Simulation summary

According to r2SCAN meta-GGA, a (010) slab of NaLiZnSe2 (C2/m, monoclinic) (8.1 Å thick) has an ionization potential of 5.04 eV.

According to r2SCAN+D4, a (10-10) slab of MgCd3Zn2S6 (P31m, trigonal) (17.9 Å thick) has an ionization potential of 6.35 eV.

According to PBEsol+D3, a (10-11) slab of MgBe2N2 (P-3m1, trigonal) (13.6 Å thick) has an ionization potential of 4.18 eV.

At the rev-vdW-DF2 level, an isolated sheet of Mo2SSeTe2 (C2/m, monoclinic) (1 monolayer) (remark: doubtful) shows an ionization potential of 5.91 eV.